Co<sub>7</sub>In (space group Fm-3m), at 2.5 GPa | GGA-PBEsol | density of states within about 0.2 eV of the Fermi energy: 1.535 states/eV per atom | spin polarization near the Fermi level: -74.75 % | largest single-site spin moment (m<sub>max</sub>): 1.615 μB
Sr<sub>2</sub>HfTiO<sub>6</sub> (space group I4/m), +1.5% shear strain between [001] and [110] | HSE | mean nearest-neighbour (NN) spacing: 2.093 Å | shortest Sr nearest-neighbour distance: 2.581 Å | longest Sr–neighbour distance in the first coordination sphere: 3.118 Å
DyCuPb (space group F-43m) | GGA-PBEsol | V/N: 22.9 A^3/atom
MnCo<sub>2</sub>Al<sub>3</sub> (space group P4/mmm) | MACE-MPA-0 (machine-learned potential) | VRH shear modulus G: 90.32 GPa | Young's modulus E in the Hill approximation: 223.6 GPa | C11: 263.8 GPa | C12: 90.96 GPa | C13: 111.2 GPa | C33: 158.2 GPa
Nb<sub>3</sub>Pd<sub>4</sub>Si<sub>4</sub> (space group Immm), on the lattice of Zr3Pd4Si4 | r²SCAN | mean nearest-neighbour (NN) spacing: 2.483 Å | Nb-site bond distance averaged over the first neighbor shell: 2.931 Å
Ru<sub>5</sub>CoPd<sub>3</sub>Pt (space group Pmm2) | GGA-PBEsol | V/N: 13.6 A^3/atom
CdSr<sub>2</sub>IrO<sub>5</sub> (space group Immm) | SevenNet-0 (machine-learned potential) (remark: without LO-TO splitting) | ω<sub>max</sub>(Γ): 685 cm-1
C<sub>4</sub>H<sub>7</sub>BrINTe<sub>2</sub> (space group Cc), at 6 GPa | GGA-PBEsol | hole effective mass (harmonic mean over directions): 1.618 m₀
C<sub>18</sub>H<sub>8</sub>N<sub>4</sub>S<sub>2</sub> (space group C2/m) | rVV10 | V/N: 10.5 A^3/atom
Pd<sub>2</sub>Cu<sub>2</sub>Ag<sub>3</sub> (space group Cm), +1% biaxial strain in the (010) plane | LDA | density of states within about 0.2 eV of the Fermi energy: 0.302 states/eV per atom
LaNi<sub>3</sub>PtAl<sub>6</sub> (space group Amm2) | r2SCAN+rVV10 | density of states within about 0.4 eV of the Fermi energy: 0.407 states/eV per atom
Ti<sub>4</sub>AlN<sub>4</sub> (space group I4/m) | GFN1-xTB (tight binding) | C44: 76.24 GPa | ν<sub>VRH</sub>: 0.305 | v<sub>L</sub> (polycrystal): 7.698 km s⁻¹ | isotropic aggregate V<sub>S</sub>: 4.078 km s⁻¹ | elastic Debye temperature θ<sub>D</sub>: 644.5 K